{"formula": "Cs2Ca3SnSb4", "sg": "P42/mcm, no. 132", "xc": "PBE", "magnetization M [μ_B/atom]": 0.00}
{"formula": "Fe2AuF3", "sg": "Imm2", "xc": "r²SCAN+U", "magnetization M [μ_B/atom]": 0.00}
{"formula": "Ra3SeF4", "sg": "R-3m, no. 166", "xc": "r²SCANh", "magnetization M [μ_B/atom]": 0.00}
{"formula": "B4CS4", "sg": "I-4, no. 82", "xc": "r²SCAN", "magnetization M [μ_B/atom]": 0.00}
{"formula": "hafnium nitride bromide", "sg": "Pmmn, no. 59", "xc": "r²SCAN+D4", "magnetization M [μ_B/atom]": 0.00}
{"formula": "Cs2AgTaSe4", "sg": "C2, no. 5", "xc": "r²SCAN", "magnetization M [μ_B/atom]": 0.00}
{"formula": "NiAlSi", "sg": "P4/nmm, no. 129", "xc": "r²SCAN", "magnetization M [μ_B/atom]": 0.00}
{"formula": "Rb2NaCrCl6", "sg": "Fm-3m, no. 225", "xc": "r²SCAN+U+rVV10", "magnetization M [μ_B/atom]": 0.00}
{"formula": "Mn(PF6)I", "sg": "Imma", "xc": "HSE06", "magnetization M [μ_B/atom]": 0.00}
{"formula": "RbKCu2F6", "sg": "P4/mcc, no. 124", "xc": "r²SCAN", "magnetization M [μ_B/atom]": 0.00}
{"formula": "rubidium auride", "sg": "Pm-3m, no. 221", "xc": "PBE", "magnetization M [μ_B/atom]": 0.00}
{"formula": "sodium cuprate(III)", "sg": "C2/m, no. 12", "xc": "r²SCAN", "magnetization M [μ_B/atom]": 0.00}
{"formula": "NiPd3Be", "sg": "P4mm", "xc": "r²SCAN", "remark": "the magnetic order is undecided", "magnetization M [μ_B/atom]": 0.00}
{"formula": "Sr2Be2SbAs3", "sg": "Imm2, no. 44", "xc": "PBE", "magnetization M [μ_B/atom]": 0.00}
{"formula": "CrNbVO6", "sg": "Pna21, no. 33", "xc": "r²SCAN+U", "remark": "the magnetic order is undecided", "magnetization M [μ_B/atom]": 0.00}
{"formula": "hexagonal MnNiGa", "xc": "r²SCAN", "magnetization M [μ_B/atom]": 1.33}
{"formula": "BaAuSb", "sg": "P63/mmc, no. 194", "xc": "r²SCAN+rVV10", "magnetization M [μ_B/atom]": 0.00}
{"formula": "disulfur dibromide", "sg": "Aea2, no. 41", "xc": "r²SCAN+rVV10", "magnetization M [μ_B/atom]": 0.00}
{"formula": "Ru2ZnB2", "sg": "Cmmm, no. 65", "xc": "r²SCAN", "magnetization M [μ_B/atom]": 0.00}
{"formula": "AlSiCN", "sg": "P3m1, no. 156", "xc": "HSE06", "magnetization M [μ_B/atom]": 0.00}
{"formula": "rock-salt gallium nitride", "sg": "Fm-3m, no. 225", "xc": "r²SCANh", "magnetization M [μ_B/atom]": 0.00}
{"formula": "Mg3Ti4V2N9", "sg": "I41/a, no. 88", "xc": "r²SCAN", "magnetization M [μ_B/atom]": 0.00}
{"formula": "CaMnCl6", "sg": "R3, no. 146", "xc": "r²SCAN+U", "magnetization M [μ_B/atom]": 0.38}
{"formula": "Na2H2S3O10F2", "sg": "P1, no. 1", "xc": "r²SCAN+rVV10", "magnetization M [μ_B/atom]": 0.00}
{"formula": "BaPbGa2S6", "sg": "P1, no. 1", "xc": "r²SCAN", "magnetization M [μ_B/atom]": 0.00}
{"formula": "BaSrGe2O6", "sg": "Fm-3m, no. 225", "xc": "r²SCAN", "magnetization M [μ_B/atom]": 0.00}
{"formula": "NaMnVO4", "sg": "Cmcm, no. 63", "xc": "r²SCAN+U", "magnetization M [μ_B/atom]": 0.00}
{"formula": "BaScCo4P4", "sg": "P4/mmm", "xc": "r²SCAN", "remark": "the magnetic order is undecided", "magnetization M [μ_B/atom]": 0.26}
{"formula": "BaCuBi", "sg": "P63/mmc, no. 194", "xc": "r²SCAN+rVV10", "magnetization M [μ_B/atom]": 0.00}
{"formula": "CsBiP2S6", "sg": "Pc, no. 7", "xc": "r²SCAN+rVV10", "magnetization M [μ_B/atom]": 0.00}
{"formula": "NaCuSe2", "sg": "Pnnm, no. 58", "xc": "r²SCAN", "magnetization M [μ_B/atom]": 0.00}
{"formula": "ThCoCu4", "sg": "Cmmm", "xc": "r²SCAN", "magnetization M [μ_B/atom]": 0.00}